GGA-PBEsol run on 2H-BaNiO3 (space group P63/mmc), +1% biaxial strain in the (0001) plane finished: strain energy per atom = 1.743 meV per atom, mean in-plane normal stress in the tension-positive convention = 2.116 GPa
r²SCAN run on CuAl2-type AgIn2, -3% biaxial strain in the (110) plane (remark: doubtful) finished: strain energy per atom = 5.081 meV per atom
SevenNet-0 (machine-learned potential) run on CsZnTlF4 (space group I4mm, No. 107), +2% uniaxial strain along [001] finished: strain energy per atom = 0.560 meV per atom, uniaxial stress σ (positive in tension) = 0.452 GPa
MEAM (force field) run on Co7Al (space group Fm-3m, No. 225), -0.75% uniaxial strain along [001] finished: strain energy per atom = 0.233 meV per atom, uniaxial stress σ (positive in tension) = -0.827 GPa
MACE-MPA-0 (machine-learned potential) run on InGa2AlO6 (space group R-3, No. 148), -0.75% biaxial strain in the (0001) plane finished: strain energy per atom = 1.760 meV per atom, mean in-plane normal stress in the tension-positive convention = -3.516 GPa
MEAM (force field) run on NiAl3 (space group C2/m, No. 12), -1% uniaxial strain along [100] (remark: doubtful: it relaxed to a cell whose proportions differ from the given one's by over 8%) finished: strain energy per atom = 0.469 meV per atom, uniaxial stress σ (positive in tension) = 1.060 GPa
r²SCAN run on wurtzite GaP (space group P6_3mc, No. 186), +3.6% biaxial strain in the (10-10) plane finished: strain energy per atom = 29.79 meV per atom, mean in-plane normal stress in the tension-positive convention = 6.308 GPa
LAK run on ZnTe (space group P6422), +2.25% uniaxial strain along [0001], other dimensions held finished: strain energy per atom = 4.012 meV per atom, uniaxial stress σ (positive in tension) = 1.979 GPa
rVV10 run on Sc3AsS2Se4 (space group Cm, No. 8), +2.25% uniaxial strain along [010] finished: strain energy per atom = 3.344 meV per atom, uniaxial stress σ (positive in tension) = 2.010 GPa
r²SCAN+rVV10 run on zinc-blende HgSe (space group F-43m), -1% uniaxial strain along [111] finished: strain energy per atom = 0.477 meV per atom, uniaxial stress σ (positive in tension) = -0.514 GPa
GGA-PBEsol run on ordered Ge0.25Si0.75 (space group I-42d, No. 122), -3% uniaxial strain along [100] finished: strain energy per atom = 6.543 meV per atom, uniaxial stress σ (positive in tension) = -3.272 GPa
MACE-MPA-0+D3(BJ) (machine-learned potential) run on LiThNSe (space group R-3m), +2.25% shear strain between [11-20] and [1-100] finished: strain energy per atom = 1.325 meV per atom, τ_shear = 1.005 GPa
GGA-PBEsol run on rock-salt SnSe (space group Fm-3m, No. 225), +1.2% uniaxial strain along [110] finished: strain energy per atom = 0.700 meV per atom, uniaxial stress σ (positive in tension) = 0.715 GPa
GGA-PBEsol run on SnSi2Ge3 (space group Cm, No. 8), +1% biaxial strain in the (001) plane finished: strain energy per atom = 2.019 meV per atom, mean in-plane normal stress in the tension-positive convention = 1.362 GPa
r²SCAN run on MgHfN2 (space group I4_1/amd, No. 141), +1.2% uniaxial strain along [100] finished: strain energy per atom = 1.783 meV per atom, uniaxial stress σ (positive in tension) = 4.378 GPa
r²SCAN run on ordered Mg0.2Zn0.8Se (space group I-4m2, No. 119), -4.5% biaxial strain in the (001) plane finished: strain energy per atom = 24.45 meV per atom, mean in-plane normal stress in the tension-positive convention = -3.909 GPa
EAM (force field) run on CoPt4Ni (space group P4/mmm, No. 123), +2.25% uniaxial strain along [100], other dimensions held finished: strain energy per atom = 7.399 meV per atom, uniaxial stress σ (positive in tension) = 7.566 GPa
MACE-MPA-0 (machine-learned potential) run on WMo2Cr (space group F-43m, No. 216), -0.75% biaxial strain in the (001) plane finished: strain energy per atom = 3.127 meV per atom, mean in-plane normal stress in the tension-positive convention = -4.557 GPa
rVV10 run on HfZrS3Se (space group Pm), +1% uniaxial strain along [001] finished: strain energy per atom = 0.861 meV per atom, uniaxial stress σ (positive in tension) = 1.163 GPa
PET-OMAD-S (machine-learned potential) run on wurtzite BeO (space group P63mc), +3.6% shear strain between [11-20] and [0001] finished: strain energy per atom = 3.504 meV per atom, τ_shear = 4.576 GPa
GGA-PBEsol run on Sr2Bi2O7 (space group Imma, No. 74), -1.6% uniaxial strain along [001] finished: strain energy per atom = 1.898 meV per atom, uniaxial stress σ (positive in tension) = -2.532 GPa
GGA-PBEsol run on InAl3SbAs3 (space group P3m1, No. 156), +3% biaxial strain in the (10-10) plane finished: strain energy per atom = 17.09 meV per atom, mean in-plane normal stress in the tension-positive convention = 3.368 GPa
Stillinger-Weber (force field) run on cinnabar CdTe (space group P3121), +1.2% biaxial strain in the (10-10) plane finished: strain energy per atom = 1.068 meV per atom, mean in-plane normal stress in the tension-positive convention = 0.456 GPa
GGA-PBEsol run on Y2GeO5 (space group Cmc2_1, No. 36), +2% biaxial strain in the (001) plane, other dimensions held finished: strain energy per atom = 8.003 meV per atom, mean in-plane normal stress in the tension-positive convention = 4.580 GPa
r²SCAN run on c-Zr3N4 (space group I-43d, No. 220), +1% biaxial strain in the (001) plane finished: strain energy per atom = 2.608 meV per atom, mean in-plane normal stress in the tension-positive convention = 3.621 GPa
LAK run on InAlO3 (space group R3m), -3.6% biaxial strain in the (11-20) plane finished: strain energy per atom = 30.48 meV per atom, mean in-plane normal stress in the tension-positive convention = -11.79 GPa
TM run on MgYAuGa (space group F-43m, No. 216), -1% uniaxial strain along [110] (remark: doubtful: the cell may not be fully relaxed) finished: strain energy per atom = 0.769 meV per atom, uniaxial stress σ (positive in tension) = -1.112 GPa
r²SCAN run on Li2ClI (space group I-42d), -3% biaxial strain in the (001) plane finished: strain energy per atom = 3.200 meV per atom, mean in-plane normal stress in the tension-positive convention = -0.691 GPa
GGA-PBEsol run on Si7C (space group Pmm2), -2.4% uniaxial strain along [100] finished: strain energy per atom = 4.765 meV per atom, uniaxial stress σ (positive in tension) = -3.742 GPa
vdW-DF run on MgCd2Hg2Se5 (space group I-4m2), -3.6% uniaxial strain along [110] finished: strain energy per atom = 2.468 meV per atom, uniaxial stress σ (positive in tension) = -0.654 GPa
r²SCAN run on Ga2BP3 (space group Cmc2_1, No. 36), -0.75% uniaxial strain along [010] finished: strain energy per atom = 0.617 meV per atom, uniaxial stress σ (positive in tension) = -1.569 GPa
MEAM (force field) run on AlN (space group F-43m, No. 216), +1.5% biaxial strain in the (001) plane finished: strain energy per atom = 2.448 meV per atom, mean in-plane normal stress in the tension-positive convention = 2.379 GPa